DFT results

With rMS-RPBEl, we obtain for the (010) CoNiTe4 surface (No. 12) (slab thickness = 7.7 Å) a work function φ of 4.51 eV.